L10 PtHg (111) surface by DFT (r2SCAN) -> work function φ 4.5 eV
C15 HfW$_2$ (211) surface by DFT (r2SCAN) -> work function φ 4.0 eV
ReGeSb (111) surface (P4/nmm) by DFT (PBEsol) -> work function φ 4.6 eV
LaCu3As2 (P-3m1), (01-11) surface by DFT (r2SCAN) -> work function φ 3.8 eV
La$_3$GeC (103) surface (Pnma) by DFT (r2SCAN) -> work function φ 2.8 eV
HfCo$_2$ (21$\bar{3}$0) surface (P6$_3$/mmc) by DFT (r2SCAN) -> work function φ 4.0 eV
IrSiP (100) surface (Pmn2$_1$) by DFT (r2SCAN) -> work function φ 4.9 eV
platinum dibismuthide (001) surface (I4/mmm) by r²SCAN+rVV10 -> work function φ 3.6 eV
LaNiSi (110) surface (I4$_1$md), spin polarisation off by DFT (r2SCAN) -> work function φ 3.3 eV
NdNiSi$_2$ (001) surface (Cmcm), spin polarisation off by DFT (r2SCAN) -> work function φ 3.9 eV
Hf$_4$TiPo$_2$ (001) surface (I4/mmm) by r²SCAN+D4 -> work function φ 3.7 eV
Pr$_2$Tm$_3$Ru$_2$ (100) surface (C2/c) by DFT (r2SCAN) -> work function φ 2.7 eV
Pd2ZnSi (Fm-3m), (110) surface by DFT (r2SCAN) -> work function φ 4.9 eV
EuNi$_2$As$_2$ (111) surface (P4/nmm) by DFT (r2SCAN) -> work function φ 4.1 eV
ScNiAl (Cmcm), (112) surface, no spin by DFT (r2SCAN) -> work function φ 3.4 eV
Y$_2$Cu$_2$O$_2$(OH)SeS (0001) surface (R$\bar{3}$m) by r²SCAN+D4 -> work function φ 1.6 eV
Sc5N4 (R-3m), (10-17) surface by DFT (r2SCAN) -> work function φ 2.8 eV
Na3Li4SrAg2Mg2Te8 (C2), (001) surface by DFT (r2SCAN) -> work function φ 4.8 eV
ScTiGe (001) surface (P4/nmm) by DFT (PBEsol) -> work function φ 3.2 eV
CaAlC (R-3m), (0001) surface by r²SCAN+rVV10 -> work function φ 4.0 eV
RhMo$_2$O$_6$ (101) surface (P4$_2$/mnm) by DFT (r2SCAN) -> work function φ 6.2 eV
triclinic MgSiTe3 (0 0 1) (P-1, No. 2) by DFT (PBEsol) -> work function φ 5.6 eV
ScCo$_3$Al$_6$Si$_2$ (10$\bar{1}$1) surface (P6/mmm) by DFT (r2SCAN) -> work function φ 4.1 eV
Hf$_2$Sb (111) surface (P4/nmm) by DFT (PBEsol) -> work function φ 4.0 eV